Computed values

- Sr4CdSi7 (C2): r²SCAN net magnetization 0.00 Bohr magnetons per atom
- HfZnGa$_2$ (I4/mmm): GGA-PBEsol V/N 16.2 Å³ per atom
- HfCo5 (P6/mmm): r²SCAN formation energy per atom -0.08 eV/atom
- β-beryllium diiodide: HSE06+D3 net magnetization 0.00 Bohr magnetons per atom
- LuPtSn (F$\bar{4}$3m), (110) surface plane: r²SCAN E$_{vac}$ − E$_F$ 3.87 eV
- IrBe2 (I4/mmm): rev-vdW-DF2 V/N 10.1 Å³ per atom
- Ca8Pd (Fm-3m): GGA-PBEsol bulk modulus K 20 GPa
- KSbO(OH)4 (P-1): r²SCAN DOS effective mass of electrons m$_{de}$ 0.48 mₑ, DOS effective mass m$_d$* for holes 9.71 mₑ, closest approach in energy of the next band to the lowest conduction band in the vicinity of the CBM 2.18 eV, minimum directional electron effective mass 0.45 mₑ, maximum directional electron effective mass 0.54 mₑ, energy separation between the CBM and the opposite-spin conduction band edge 0.00 eV